otherwise chlorine-terminated Si(001)-2×1 surface, reaction H2O(g) → OH* + H* (dissociative adsorption) at the two atoms of one dimer (bare Si and bare Si), 2.36 nm² cell / r2SCAN+rVV10 / length of the new O-Si bond in the product: 1.65 Å / length of the new H-Si bond in the product: 1.49 Å